Calculated properties

VCu$_3$Ru$_5$ (Imm2) by MACE-MPA-0 (machine-learned potential) (remark: doubtful: the cell and its end members may not have kept one structure) -> formation energy referenced to the I4/mmm phases of VRu$_8$ and VCu$_8$ 32.47 meV per atom
VCu4Ru4 (I4/mmm) by MACE-MPA-0 (machine-learned potential) (remark: doubtful: the cell and its end members may not have kept one structure) -> formation energy referenced to the I4/mmm phases of VRu$_8$ and VCu$_8$ 109.4 meV per atom